Formula & System & Theory & Remark & E$_{TS}$ − E$_{IS}$, with the adsorbed reactant as initial state [eV] \\
\hline
reaction Ru(cymene)(chd)* → Ru(cyclo[C(CH(CH3)2)CHCHC(CH2)CHCH])(chd)* + H* on Ru(0001) precovered with 5.7 NH per nm² & 1.59 nm² cell, chd: 1,3-cyclohexadiene, cymene: p-cymene & r²SCAN+rVV10//rev-vdW-DF2 & the same calculation in rev-vdW-DF2 missed its lab check on clean surfaces' barriers & 0.52 \\